- LuO2 (C2/m): r2SCAN frequency of the highest optical mode at Γ in the computed cell 914.2 cm⁻¹
- S2Se4Ti3 (P-3m1): PBEsol+DMFT largest long-lived d-shell local moment in the paramagnetic state 0.066 μ_B, max. d-shell μ_inst 1.475 μ_B, mass enhancement factor 1.095